Computed values

According to SCAN+rVV10, As5BiSb2Te6 (Pm, no. 6) (remark: doubtful: it relaxed to a cell whose proportions differ from the given one's by over 8%) has a formation energy referenced to the Pm phases of Bi3As5Te6 and Sb3As5Te6 of 1.128 meV per atom.